DFT results

HfNiCuSi2 [I-4m2], (001) surface, ending in Si over Hf and, on the other side, ending in NiCu over Si by r²SCAN => averaged surface energy E_surf 2.32 J/m², mean direction-averaged surface stress (tensile positive) 2.4 N/m
Li4 Np1 O5 [I4/m], (101) surface, outermost layer Li, subsurface O and, on the other side, outermost layer O, subsurface Li, O and Np by r²SCAN => averaged surface energy E_surf 0.91 J/m², energy of filled surface states above the top of the valence band 0.16 eV, energy of the lowest unoccupied surface state below the CBM 0.13 eV, mean direction-averaged surface stress (tensile positive) -0.2 N/m
La1 Ru4 Sb12 [Im-3], (211) surface, outermost layer Sb, subsurface LaRu (out of LaRu2) and Sb and, on the other side, outermost layer Ru (out of LaRu2), subsurface Sb by r²SCAN => averaged surface energy E_surf 1.16 J/m², mean direction-averaged surface stress (tensile positive) 0.3 N/m
Ag1 S6 Ti3 [P-31c], (0001) surface, outermost layer Ag, subsurface 3 S and, on the other side, outermost layer 3 S, subsurface 3 Ti by r²SCAN => averaged surface energy E_surf 0.37 J/m², mean direction-averaged surface stress (tensile positive) -0.1 N/m
N1 Ti3 Zn3 [Fd-3m], (110) surface, outermost layer Ti2Zn3N, subsurface Zn and, on the other side, outermost layer Zn, subsurface 2 Ti by r²SCAN => averaged surface energy E_surf 2.04 J/m², mean direction-averaged surface stress (tensile positive) 1.5 N/m
Sc5Ir4Si10 [P4/mbm], (100) surface, ending in Si over Ir and ScSi2 and, on the other side, ending in Sc over Si by r²SCAN => averaged surface energy E_surf 1.74 J/m², mean direction-averaged surface stress (tensile positive) 1.5 N/m
Ag4 Ca5 Zn1 [P4/mmm], (100) surface, outermost layer 5 Ca, subsurface Ag4Zn and, on the other side, outermost layer Ag4Zn, subsurface 5 Ca by r²SCAN => averaged surface energy E_surf 0.84 J/m², mean direction-averaged surface stress (tensile positive) 0.2 N/m
As1 Pt5 Zn1 [P4/mmm], (100) surface, outermost layer Pt2Zn, subsurface Pt3As and, on the other side, outermost layer Pt3As, subsurface Pt2Zn by r²SCAN => averaged surface energy E_surf 1.74 J/m², mean direction-averaged surface stress (tensile positive) 2.1 N/m